r2SCAN+rVV10//rev-vdW-DF2 predicts that Si3H8* → SiH3SiH2SiH2* + H* on C49 TiSi2(021) (Si-terminated, a < c < b setting) (remark: the same calculation in rev-vdW-DF2 missed its lab check; an adsorbate has partly split; the barrier may be too low, as DFT didn't follow the whole path) has an activation barrier relative to the adsorbed reactant of 0.24 eV.
PBE0-D3(BJ) predicts that the gas-phase reaction BCl2(NH2) → BCl(NH2) + Cl (remark: not checked against measurements) has a BDE_298 of 497.3 kJ mol⁻¹ and a reaction entropy at 298 K and 1 bar of 143 J/(mol K).
r2SCAN on r2SCAN+rVV10 geometries predicts that the adsorbed product of the step O-H* + MgCp2 → O-Mg(C5H5)* + CpH on silanol-terminated SiO2 (α-cristobalite, (101) face) with 4.9 single ≡Si–OH sites per nm² (coverage 0.61 per nm²) (remark: the product may have lower forms) has a change in the vacuum energy level from the adsorbate-free to the adsorbate-covered surface of 0.03 eV.
PBEsol predicts that ZrO2:Ca (Pca2₁, 3.12% cation-site substitution, 1.56% of O sites vacant for charge balance) ((111) film at +2% biaxial strain, one quasi-random Zr31CaO63 cell) (remark: not checked against measurements) has an a-axis lattice constant of 5.302 Å, a lattice parameter b of 5.097 Å and a c-axis lattice constant of 5.119 Å.
rev-vdW-DF2 predicts that the cyclo-CH2CH2CH2CH2CH adsorption structure on CoSi2(110) with Co/Si surface termination has a d(C_ads–Si_surf), shortest of 1.95 Å and a longest carbon-carbon bond length in the adsorbate of 1.55 Å.
rev-vdW-DF2//r2SCAN+rVV10 predicts that the reaction Hf(acac)* + F* + Sn(acac)2(g) → Hf(acac)2* + SnF(acac)(g) at a top Hf atom (originally bonded to 5 F and 1 O) on amorphous HfO2 with 6.7×10¹⁴ F atoms/cm² (1.19 nm² cell) (remark: not checked against measurements; a state may be metastable; crowded by its periodic images; one patch of a glass that a learned potential made; the surface is metastable, as it has a lower form) has a ligand uptake energy (negative = exothermic) of -0.23 eV.
HSE06 on r2SCAN geometries gives an O atom (bonded to 2 In and 1 Ga; 3.81 Å from the defect) at interstitial H (charge +1; as a hydroxyl; nearest metals Ga at 2.4 Å, Ga at 2.7 Å, In at 2.8 Å, Ga at 3.1 Å and Ga at 3.4 Å) in amorphous mixed oxide of indium, gallium and zinc in the atomic proportions 3:2:1 (remark: such values missed their lab check; a learned potential made the glass) a C_Q(¹⁷O) of 5.60 MHz.
r2SCAN+rVV10 on rescaled rev-vdW-DF2 geometries predicts that H diffusion in tetragonal MoSi2 from the subsurface toward the Si-terminated (112) facet (1.2 H atoms/nm², from its most stable site 2.15 to 4.3 Å deep to that up to 2.15 Å deep) (remark: not checked against measurements) has an overall barrier height excluding zero-point energy of 0.07 eV.
r2SCAN+rVV10 gives polar orthorhombic (Pca21) ZrO2 with Gd on 6.25% of the cation sites and compensating vacancies on 1.56% of the O sites ((001) film at -2% biaxial strain, one quasi-random Zr30Gd2O63 cell) (remark: not checked against measurements) an average clamped static dielectric constant of 29.5, an out-of-plane static dielectric constant at fixed strain of 41.4, a mean electronic dielectric constant of 4.99, a static dielectric constant along the long a axis at fixed strain of 20.3, a clamped static relative permittivity along b of 26.8 and a clamped static relative permittivity along the polar axis c of 41.4.
transition-state theory on r2SCAN+rVV10 gives the reaction AlMe3 → C3H8Al* + H* (by C-H scission; AlMe3 = trimethylaluminium) at a full inhibitor layer of acetic acid (bound by AcOH → C2H3O2* + ½ H2; 7.4 per nm²) on bare W(110) surface (1.48 nm² cell, gas at 10 Pa) (remark: not checked against measurements; assumes that the H is carried off; the inhibitors move aside, over an unknown barrier; with estimated vibrations) a log10 of the site-normalised net rate (s⁻¹) at 150 °C, parallel reactions not considered of -29.9, a log10 of the site-normalised net rate (s⁻¹) at 250 °C, parallel reactions not considered of -23.9 and a log10 of the site-normalised net rate (s⁻¹) at 350 °C, parallel reactions not considered of -20.3.
r2SCAN+rVV10 gives Ti-substituted Pca2₁ ZrO2, 6.25% of cation sites (stress-free, one quasi-random Zr30Ti2O64 cell, uniform polarization reversal with the polar and spacer layers swapping roles) (remark: not checked against measurements; the band's highest image may be no saddle; another path to the same state is lower) a polarization switching barrier of 83.7 meV per formula unit.
r2SCAN+rVV10 predicts that a full inhibitor layer of aniline (bound by aniline → C6H6N* + H*) on NiSi(010) without adsorbates, in the Pnma convention that takes b as the shortest axis (1.13 nm² cell, 2.7 molecules per nm²) (remark: this method missed its lab check on layers' densities and losses; the slab has a lower form) has a reaction energy per molecule, averaged over the layer of -1.82 eV and a reaction energy for re-adsorption of the most weakly bound molecule of -1.47 eV.
rev-vdW-DF2 predicts that Al(CH3)Br2 adsorbed on the Mo (111) facet has a ΔE_ZPE,ads of -0.01 eV, a net QTAIM charge on the adsorbate of -0.46 e, a ΔWF on adsorption, 1.2 nm² per adsorbate of 0.07 eV and a highest-frequency harmonic mode of the adsorbate of 2986 1/cm.
r2SCAN+rVV10//rev-vdW-DF2 predicts that Ti(CH3) adsorbate on Al-terminated γ-TiAl (110) (remark: the same calculation in rev-vdW-DF2 missed its lab check; the energy of spin polarization is rev-vdW-DF2's; the slab's lower magnetic state isn't used) has a formation energy (reference species: Ti(s), CH4(g), H2(g)) of 0.40 eV.
LAK on r2SCAN geometries predicts that an O atom (bonded to 1 Ga and 2 Zn; 3.93 Å from the defect) at an O vacancy (charge 0; the missing O was bonded to 4 Zn; nearest metals Zn at 1.7 Å, Zn at 1.9 Å, Zn at 1.9 Å, Zn at 3.0 Å and In at 3.4 Å) in amorphous mixed oxide of indium, gallium and zinc in the atomic proportions 1:1:4 (remark: such values missed their lab check; a learned potential made the glass) has a C_Q(¹⁷O) of -2.48 MHz.
r²SCAN gives an In atom (bonded to 6 O; 2.12 Å from the defect) at an O vacancy (charge +2; the missing O was bonded to 1 In and 2 Ga; nearest metals Ga at 2.1 Å, In at 2.1 Å, Ga at 2.2 Å, Ga at 2.6 Å and Ga at 3.4 Å) in amorphous In-Ga oxide (In:Ga = 1:2) (remark: such values missed their lab check, which had only other elements; a learned potential made the glass; includes a lasting rearrangement of the glass) an indium-115 quadrupolar coupling C_Q of -109 MHz and an EFG asymmetry parameter η of 0.55.
ωB97M-V//ωB97X-D3(BJ) gives the gas-phase dissociative electron attachment e⁻ + HfEt(NMe2)3 → HfEt(NMe2)2 + NMe2⁻ (remark: not checked against measurements) a 0 K thermochemical threshold energy of 3.81 eV.
HSE06 on r2SCAN geometries predicts that an O atom (bonded to 3 In; to 3 In and 1 Zn without the defect; 3.44 Å from the defect) at interstitial H (charge -1; as a hydroxyl; nearest metals Zn at 2.4 Å, Zn at 2.4 Å, Zn at 2.5 Å, In at 2.8 Å and In at 2.9 Å) in amorphous mixed oxide of indium, gallium and zinc in the atomic proportions 3:1:2 (remark: such values missed their lab check; a learned potential made the glass; metals trap two of the electrons, and in HSE06 such forms are almost never as stable as charge +1; the sign means little, as η is near 1) has a C_Q(¹⁷O) of 4.29 MHz.
PBEsol on r2SCAN+rVV10 geometries predicts that the perovskite modification of BaSnO3 (stress-free, space group Pm-3m, pseudocubic axes a ≤ b ≤ c) (remark: this method missed its lab check) has a high-frequency dielectric constant along a of 4.95, an ion-clamped dielectric constant along b of 4.95 and a high-frequency dielectric constant along c of 4.95.
a collision-limit estimate on r2SCAN-D4//PBE0-D3(BJ) predicts that the gas-phase reaction Ir(EtCp)(chd) → Ir(chd) + EtCp (chd: 1,3-cyclohexadiene) (remark: not checked against measurements) has an upper bound on log10(k∞/s⁻¹) at 200 °C of -32.9, an upper bound on log10(k∞/s⁻¹) at 300 °C of -23.4 and an upper bound on log10(k∞/s⁻¹) at 400 °C of -16.7.
transition-state theory on HSE06-D3(BJ)//r2SCAN+rVV10 predicts that dicarbonyl(methylcyclopentadienyl)(nitrosyl)molybdenum adsorbed on a full inhibitor layer of acetic acid (bound by AcOH + OH* → C2H3O2* + H2O; 5.4 per nm²), less one molecule per cell, on amorphous Al2O3 surface with an OH density of 7.2 nm⁻² (1.11 nm² cell) (remark: not checked against measurements; one patch of a glass that a learned potential made; the reference layer relaxed to a lower form; the slab has a lower form; with estimated vibrations) has an Arrhenius E_des for intact molecular desorption at 250 °C of 0.86 eV, a log10 of the molecular desorption rate constant in s⁻¹ at 150 °C of 7.7, a log10 of the molecular desorption rate constant in s⁻¹ at 250 °C of 9.6 and a log10 of the molecular desorption rate constant in s⁻¹ at 350 °C of 10.9.
ωB97X-D3(BJ) predicts that gaseous GaS (name: gallium monosulfide) has an interatomic distance d(Ga-S) of 2.066 Å.
PBEsol on rescaled r2SCAN geometries gives Cl trapped at a vacancy of Ti in TiN (Fm-3m, #225) (Cl next to 6 N and 4 Ti, including the vacancy's formation, Cl taken from HCl with release of H2, removed Ti referred to the pure element) (remark: not checked against measurements) a solution energy E_sol excluding zero-point energy of 10.11 eV and a zero-point-corrected dissolution energy (zero-point term from r²SCAN) of 10.13 eV.
PBEsol gives Si-substituted Pca2₁ Hf0.5Zr0.5O2, 9.38% of cation sites (stress-free, one quasi-random Zr15Hf14Si3O64 cell, single domain, axis 1 the long one and 3 along the polarization as counted from fluorite) (remark: not checked against measurements; functionals disagree widely) an e33 of -2.70 C/m².